Computed values

[MACE-MPA-0 (machine-learned potential)] zinc-blende hafnium(IV) carbide: G_H = 48.23 GPa, Young's modulus E in the Hill approximation = 130.2 GPa, total energy with respect to the NaCl-type structure = 653.3 meV per atom; vs experimental value: HfC (B1 NaCl, Fm-3m): shear modulus = 193 GPa; HfC (rock salt, Fm-3m): Young's modulus = 424 GPa
[DFT (PBEsol)] SnSiO₄ in Cmmm: G_H = 128.5 GPa, Young's modulus E in the Hill approximation = 327.5 GPa, isotropic Poisson ratio (VRH) = 0.274, aggregate compressional wave velocity V_P = 8.392 km/s, isotropic aggregate V_S = 4.683 km/s
[Stillinger-Weber (force field)] Hg5S4Se in R3m: G_H = 22.96 GPa, Young's modulus E in the Hill approximation = 61.59 GPa, c11 = 98.52 GPa, c12 = 49.86 GPa, c13 = 46.09 GPa, c33 = 101.6 GPa
[PET-OMat-S (machine-learned potential)] hafnium tantalum aluminum carbide HfTaAlC in P3̄m1: G_H = 103.7 GPa, Young's modulus E in the Hill approximation = 254.4 GPa, c11 = 286.9 GPa, c12 = 79.46 GPa, c13 = 96.66 GPa, c33 = 275.3 GPa
[DFT (PBEsol)] antifluorite dimagnesium stannide: G_H = 28.08 GPa, Young's modulus E in the Hill approximation = 69.53 GPa, c11 = 76.42 GPa, c12 = 28.11 GPa, c44 = 31.06 GPa, isotropic Poisson ratio (VRH) = 0.238; vs experimental value: shear modulus = 34.2 GPa (Voigt average from measured stiffnesses), C11 = 82 GPa, C12 = 20.8 GPa, C44 = 36.6 GPa (300 K)
[MACE-MPA-0 (machine-learned potential)] CoRuCu intermetallic in I4mm: G_H = 85.79 GPa, Young's modulus E in the Hill approximation = 222.8 GPa, c11 = 299.7 GPa, c12 = 112.3 GPa, c13 = 146.6 GPa, c33 = 248.5 GPa
[MACE-MPA-0 (machine-learned potential)] lithium indium iron oxide LiInFe₄O₈ in F4̄3m (remark: not the ground state): G_H = 57.40 GPa, Young's modulus E in the Hill approximation = 150.4 GPa, c11 = 179.1 GPa, c12 = 108.3 GPa, c44 = 79.44 GPa
[PET-OMat-S (machine-learned potential)] NiCuSnBi intermetallic in Pmm2: G_H = 33.80 GPa, Young's modulus E in the Hill approximation = 88.93 GPa, isotropic Poisson ratio (VRH) = 0.316, aggregate compressional wave velocity V_P = 3.616 km/s, isotropic aggregate V_S = 1.877 km/s, Debye temperature from elastic wave velocities = 232.5 K
[MACE-MPA-0 (machine-learned potential)] CaHgGeSe3 in P-6: G_H = 3.14 GPa, Young's modulus E in the Hill approximation = 8.96 GPa, c11 = 27.06 GPa, c12 = 25.41 GPa, c13 = 13.15 GPa, c33 = 33.29 GPa
[RPBE] GeZrO₃ in Pm3̄m, in the unit cell of SnZrO₃: G_H = 54.98 GPa, Young's modulus E in the Hill approximation = 143.4 GPa, c11 = 233.0 GPa, c12 = 66.63 GPa, c44 = 41.43 GPa
[MACE-MPA-0 (machine-learned potential)] Li4CuCoO4 in P2/m: G_H = 46.99 GPa, Young's modulus E in the Hill approximation = 118.5 GPa, isotropic Poisson ratio (VRH) = 0.260, aggregate compressional wave velocity V_P = 6.302 km/s, isotropic aggregate V_S = 3.587 km/s, Debye temperature from elastic wave velocities = 555.8 K
[PET-OMat-S (machine-learned potential)] AgCuRu in P3m1: G_H = 59.91 GPa, Young's modulus E in the Hill approximation = 160.0 GPa, c11 = 290.3 GPa, c12 = 139.2 GPa, c13 = 93.73 GPa, c33 = 241.9 GPa
[PET-OMat-S (machine-learned potential)] tantalum chromium nitride TaCr₅N₆ in Cm: G_H = 166.8 GPa, Young's modulus E in the Hill approximation = 429.4 GPa
[PET-OMat-S (machine-learned potential)] W3Mo5N8 in P3m1: G_H = 206.6 GPa, Young's modulus E in the Hill approximation = 520.4 GPa, c11 = 608.0 GPa, c12 = 239.2 GPa, c13 = 207.3 GPa, c33 = 731.0 GPa
[DFT (PBE)] Y₅Si₃Ge in P6₃/mcm: G_H = 40.13 GPa, Young's modulus E in the Hill approximation = 101.4 GPa, c11 = 135.9 GPa, c12 = 65.31 GPa, c13 = 37.95 GPa, c33 = 103.8 GPa
[GFN1-xTB (tight binding)] Ga₂Al₂SbAs₃ in R3m: G_H = 25.76 GPa, Young's modulus E in the Hill approximation = 67.59 GPa, c11 = 99.71 GPa, c12 = 42.93 GPa, c13 = 36.37 GPa, c33 = 107.9 GPa
[PET-OMAD-S (machine-learned potential)] rhenium silicide Re₂Si in I4/mmm: G_H = 137.0 GPa, Young's modulus E in the Hill approximation = 356.7 GPa, c11 = 451.5 GPa, c12 = 231.9 GPa, c13 = 235.2 GPa, c33 = 401.1 GPa
[SevenNet-l3i5 (machine-learned potential)] niningerite (magnesium monosulfide): G_H = 43.07 GPa, Young's modulus E in the Hill approximation = 107.9 GPa, c11 = 122.6 GPa, c12 = 47.62 GPa, c44 = 47.25 GPa, isotropic Poisson ratio (VRH) = 0.252
[MACE-MPA-0 (machine-learned potential)] Cr3Nb3Si2 in R32: G_H = 99.01 GPa, Young's modulus E in the Hill approximation = 256.5 GPa, c11 = 334.1 GPa, c12 = 148.4 GPa, c13 = 149.8 GPa, c33 = 318.1 GPa
[SevenNet-l3i5 (machine-learned potential)] Co₂PtAl₂ intermetallic in I4/mmm: G_H = 58.78 GPa, Young's modulus E in the Hill approximation = 159.8 GPa, c11 = 235.4 GPa, c12 = 155.4 GPa, c13 = 170.2 GPa, c33 = 247.1 GPa
[PET-OMat-S (machine-learned potential)] CoTiNiAl in Pmmm: G_H = 58.44 GPa, Young's modulus E in the Hill approximation = 155.7 GPa, isotropic Poisson ratio (VRH) = 0.332, aggregate compressional wave velocity V_P = 6.065 km/s, isotropic aggregate V_S = 3.040 km/s, Debye temperature from elastic wave velocities = 435.9 K
[DFT (PBEsol)] indium gallium arsenide InGaAs₂ in P3m1, in the unit cell of InGaSb₂: G_H = 23.03 GPa, Young's modulus E in the Hill approximation = 47.90 GPa, c11 = 49.36 GPa, c12 = 3.89 GPa, c13 = -1.50 GPa, c33 = 55.63 GPa
[SevenNet-0 (machine-learned potential)] Co₂NiMn intermetallic in I4/mmm (remark: doubtful: it relaxed to a cell whose proportions differ from the given one's by over 8%): G_H = 40.56 GPa, Young's modulus E in the Hill approximation = 107.3 GPa, c11 = 142.4 GPa, c12 = 89.12 GPa, c13 = 83.11 GPa, c33 = 118.2 GPa
[MACE-MPA-0+D3(BJ) (machine-learned potential)] HfZrGe₂O₈ in I4̄: G_H = 94.47 GPa, Young's modulus E in the Hill approximation = 247.9 GPa, c11 = 400.1 GPa, c12 = 152.7 GPa, c13 = 141.4 GPa, c33 = 318.6 GPa
[PET-OMat-S (machine-learned potential)] SnGe₄S₅ in R3m: G_H = 21.66 GPa, Young's modulus E in the Hill approximation = 54.19 GPa, c11 = 83.28 GPa, c12 = 23.91 GPa, c13 = 27.98 GPa, c33 = 33.50 GPa
[DFT-LDA] Ag₃CuCl₂Br₂ in R3̄m: G_H = 8.81 GPa, Young's modulus E in the Hill approximation = 25.44 GPa, c11 = 85.76 GPa, c12 = 62.67 GPa, c13 = 75.50 GPa
[MACE-MPA-0 (machine-learned potential)] indium copper oxide InCu₇O₄ in C2/m: G_H = 8.01 GPa, Young's modulus E in the Hill approximation = 23.10 GPa, isotropic Poisson ratio (VRH) = 0.441, aggregate compressional wave velocity V_P = 3.574 km/s, isotropic aggregate V_S = 1.158 km/s, Debye temperature from elastic wave velocities = 161.2 K
[EAM (force field)] Fe2Co3Cu3 in P4mm: G_H = 47.46 GPa, Young's modulus E in the Hill approximation = 127.5 GPa, c11 = 161.2 GPa, c12 = 121.2 GPa, c13 = 124.0 GPa, c33 = 162.6 GPa
[revPBE] thallium lead triiodide (TlPbI₃) in Pm3̄m, in the unit cell of CsPbI₃: G_H = 4.67 GPa, Young's modulus E in the Hill approximation = 12.31 GPa, c11 = 26.20 GPa, c12 = 3.72 GPa, c44 = 2.35 GPa
[MACE-MPA-0 (machine-learned potential)] Sr2LaTaN4 in C2/m: G_H = 78.42 GPa, Young's modulus E in the Hill approximation = 192.1 GPa, isotropic Poisson ratio (VRH) = 0.225, aggregate compressional wave velocity V_P = 5.533 km/s, isotropic aggregate V_S = 3.296 km/s, Debye temperature from elastic wave velocities = 432.5 K
[SevenNet-l3i5 (machine-learned potential)] In₄P₃Sb in Amm2: G_H = 25.16 GPa, Young's modulus E in the Hill approximation = 63.74 GPa, isotropic Poisson ratio (VRH) = 0.267, hardness (Vickers, empirical estimate) = 3.799 GPa, aggregate compressional wave velocity V_P = 4.045 km/s, isotropic aggregate V_S = 2.281 km/s
[SevenNet-0 (machine-learned potential)] hafnium zirconium nitride HfZrN₂ in P4/mmm: G_H = 98.57 GPa, Young's modulus E in the Hill approximation = 263.6 GPa, c11 = 394.6 GPa, c12 = 248.3 GPa, c13 = 166.7 GPa, c33 = 475.9 GPa